First-principles data

r2SCAN+U gives Sr$_4$CoSbO$_8$ (space group Cmmm) a Neel temperature of 33 K, a MFA critical temperature T$_c$ of 78 K, a Curie–Weiss temperature of -73 K, a magnon energy bandwidth of 11 meV and a spin-wave velocity v$_{sw}$ (maximum) of 6.2 km/s.